r2SCAN run on ordered GaP0.2Sb0.8 (space group R3m) finished: energy of formation = -0.24 eV per atom
mBEEF run on Lu3Al (space group Pm-3m) finished: energy of formation = -0.20 eV per atom